Q: What does HSE06 on r2SCAN geometries give for a Zn atom (bonded to 5 O; to 4 O without the defect; 2.59 Å from the defect) at interstitial H (charge -1; as a hydroxyl; nearest metals Ga at 2.4 Å, Zn at 2.6 Å, Ga at 2.6 Å, In at 2.7 Å and In at 2.9 Å) in amorphous InGaZnO4 (cooled at 3 K/ps) (remark: such values missed their lab check; a learned potential made the glass; metals trap two of the electrons, and in HSE06 such forms are almost never as stable as charge +1; includes a lasting rearrangement of the glass)?
A: The C_Q(⁶⁷Zn) is 25.5 MHz.